Computed values

We ran HSE06 on Pd at the C position in 4H-SiC (P6<sub>3</sub>mc, #186) (polytype 4H, site C_h, charge state 0) (remark: from a small supercell, whose images affect the defect strongly) and found that its minimum principal value of the onsite force-constant tensor Φ<sub>ii</sub> of the palladium atom is 13.7 eV/Å², its on-site IFC of Pd (intermediate axis) is 14.7 eV/Å² and its on-site force constant of Pd along the stiffest direction is 23.8 eV/Å².